Calculated properties

When PbCdSSe (P3m1) is calculated with HSE06@PBE, the theoretical smallest direct gap is 1.347 eV.

We ran HSE06@PBE on a (110)-oriented zinc-blende AlP surface (No. 216) (5.8 Å thick) and found that its theoretical smallest direct gap is 1.272 eV. As measured, bulk AlP (zincblende, F-43m) has a smallest direct gap of 3.62 eV (300 K, excitonic gap, photoluminescence).

When a (11-20)-oriented rhombohedral CdLiO2 surface (No. 166) (4.8 Å thick) is calculated with MACE-MPA-0 (machine-learned potential), the surface energy is 0.81 J/m².

We ran DFT (PBE) on neutral Sb on the Al site in orthorhombic AlInPSb (No. 25) (32-site supercell, all Δμ = 0 relative to the elemental phases) and found that its formation energy is 1.58 eV.

When P substituting for S in LiScS2 (R-3m) (1 in 14) is calculated with DFT (PBEsol) (remark: doubtful: it includes the strain energy of another functional's geometry), the substitution energy is 3.10 eV.

When a (100)-oriented tetragonal SnSi2Ge3 surface (No. 119) (H-passivated thin film, t = 4.1 Å) is calculated with DFT (PBE), the distance between the film's outermost nuclei other than H is 2.144 Å and the shortest distance between two atoms other than H is 2.395 Å.

We ran DFT-LDA on a (100)-oriented orthorhombic ZrHfO4 surface (No. 59) (5.3 Å thick) and found that its electron affinity is 2.42 eV.

When monoclinic Cd4S2TeSe (No. 6) is calculated with r2SCAN meta-GGA, the theoretical band gap is 0.84 eV.